DFT results

formula & symmetry & system & functional & DOS within ~0.4 eV of E$_{F}$ [states/eV per atom] \\
\hline
Nb$_{5}$Au$_{2}$ intermetallic & I4/mmm & neutral Au-site vacancy (V$_\text{Au}$), 35 atoms/cell & r²SCAN & 0.890 \\